Calculated properties

a mean-field microkinetic model on rev-vdW-DF2 (worse than guessing on published processes) predicts that thermal Ru ALD on Ru(10-15) (Ru(acac)3 + O2) (doses: 10 Pa for 2 s then 100 Pa for 10 s, with 5 s purges, acac: acetylacetonate) (remark: this model missed its lab check; every site acts as a step edge in the model; the precursor already loosens a ligand as it lands; the model has no sink for the precursor's carbon, so any that stays limits growth; saturation is unsure, as dense layers rebuild the surface; self-limited growth) has a net number of Ru atoms deposited per unit area per cycle at 200 °C of 2.0 atoms/nm², a net number of Ru atoms deposited per unit area per cycle at 300 °C of 2.8 atoms/nm² and a net number of Ru atoms deposited per unit area per cycle at 400 °C of 2.7 atoms/nm².